DFT results

## diamond (C), substitutional Zn atom, charge -1, spin 1/2, about C3v symmetry, nucleus: C with 3 C at 1.49 Å and 1 Zn at 1.85 Å, with the most spin
PBEsol on HSE06 geometries results
remark: a mean over unlike nuclei or directions
isotropic ¹³C hyperfine coupling constant: 53.5 MHz
dipolar ¹³C hyperfine coupling constant T (A∥ = a_iso + 2T): 42.9 MHz
Voronoi spin population of the atom: 0.350 electrons

## α-quartz SiO2(0001) with 9.7 geminal silanols per nm², band of the Si-O stretch of OH bonded to Si (the lower in wavenumber of 2 such; one mode per cell) at the reacting site after the step O-H* + SiMe3(NMe2) → O-SiMe3* + HNMe2, 1.4 nm² cell
DFT-PBEsol results
remark: not checked against measurements; the product may have lower forms; less sure, as it couples to atoms that were held
IR band intensity per simulation cell (electric field along the surface normal): 3.3 km/mol

## substitutional nitrogen (N_O) near the interface in an amorphous SiO2-on-InGaZnO4 stack, both layers amorphous, 2.5 Å from interface 1 in a-InGaZnO4, coordinated by 1 Ga, 1 In and 1 Zn
DFT-HSE06 results
remark: one site in one model
net magnetic moment (spin only) in charge state +2: 1 Bohr magnetons
closest-neighbor bond length of the N atom, to O, charge state +2: 1.336 Å
IAO charge on the nitrogen atom (q = +2): -0.47 e
largest atomic Hirshfeld spin population, on N, charge state +2: 0.60 Bohr magnetons

## 1L NbOFCl (NbOI2 prototype) with alternating Cl and F bridges and Cl-bridged metal dimers, after relaxation of an initially polar structure
HSE06 on r2SCAN+rVV10 geometries results
remark: not checked against measurements; another form is lower than the polar one
calculated band gap: 1.7 eV

## β-Si3N4(10-10) (4.5 NH2/nm², 4.5 NH/nm²), O atom (in O2; bonded to O; accepting an H bond from N) of reacted O3 (split into H2NO (with NH2 from the slab, with no bond to the surface) and O2 (on Si)), θ = 0.76 nm⁻²
r2SCAN on r2SCAN+rVV10 geometries results
remark: other products may be lower; less sure, as electrons probably drifted into a level that the hole pulls down
O Bader charge (core-hole state, incl. hole charge): -0.16 e
adsorbate Bader electron gain in the core-hole state (overstates charge transfer): 0.56

## theta-Al2O3, Hf-on-Al substitution, Al site surrounded by 6 O atoms averaging 1.93 Å away, m_tot(q = 0) = 1 μB, m_tot(q = -1) = 0 μB
r2SCAN + one-dimensional multiphonon theory with HSE06 coupling results
remark: such values missed their lab check badly, and real capture can be far faster
electron trapping cross-section at 300 K, direct multiphonon mechanism, trap charge 0 before capture: 2.8e-16 cm²

## the aqueous conversion of [Ba(NH3)(H2O)8]²⁺ (capped square antiprismatic, singlet) to [Ba(NH3)(H2O)6]²⁺ (capped trigonal prismatic, singlet), balanced by liquid water
LC-ωPBE-D3(BJ)/SMD//B3LYP-D4 with no outer waters results
remark: not checked against measurements
Gibbs energy change under standard-state conditions at 25 °C: -5.6 kJ/mol

## *CH3CH(CH3)CH3 → *CH3CH(CH2)CH3 + *H on NiAl(100) (Al-terminated)
optB88-vdW//rev-vdW-DF2 results
remark: the same calculation in rev-vdW-DF2 missed its lab check
activation barrier relative to the adsorbed reactant: 1.06 eV
transition-state energy relative to the gas-phase reactant: 0.61 eV

## the reaction RuF5* → RuF4* + F* on Ru(0001) precovered with 7.9 CO per nm², 1.02 nm² cell
rev-vdW-DF2 results
remark: this method missed its lab check on clean surfaces' barriers
activation barrier relative to the adsorbed reactant: 0.21 eV
transition-state energy relative to the gas-phase reactant: -3.38 eV
TS energy shift, covered minus clean surface, gas-referenced: 0.76 eV

## AlRu (Pm-3m), Cu_Ru–Cu_Ru defect pair, CsCl structure, 108-atom host supercell, relaxed distance 4.21 Å, ideal site distance 4.22 Å, 4 common host neighbors
DFT-r2SCAN results
change in relaxation volume upon pair formation: -0.2 Å3
largest displacement among the host lattice atoms: 0.10 Å
Bader charge on Cu: -0.73 e
d_min(Cu-Al): 2.63 Å
distance of the copper atom from its nominal lattice position: 0.00 Å

## GaN, complex of a Sc-on-Ga substitution and interstitial N, charge 0, C1 but nearly Cs symmetry, local vibrational mode: the highest of 3, mainly a stretch of N-N
DFT-r2SCAN results
harmonic vibrational wavenumber: 1289 cm⁻¹
harmonic vibrational frequency with the defect's ¹⁴N replaced by ¹⁵N: 1263 cm⁻¹
ω_harm (¹⁴N → ¹⁵N at an N 1.34 Å from the defect N): 1271 cm⁻¹

## 2H-MoS2, complex of a F-on-S substitution and a Se-on-S substitution, 2H polytype, experimental lattice constants, charge state +1
DFT-r2SCAN results
remark: such values missed their lab check, which had only other elements
initial-state S 2p core-level shift ΔE_B with respect to the perfect crystal for the atom at 4.8 Å from the defect centre: 0.32 eV
initial-state S 2p BE shift vs. the perfect crystal (avg. of 2 atoms, 5.2 Å from defect center): 0.48 eV